Task: estimate the optB86b-vdW result for NaNbO3 (R3c) (+1.5% uniaxial strain along [0001]) (remark: doubtful).
Answer: direction-averaged hole mass m_h (harmonic mean) 2.763 mₑ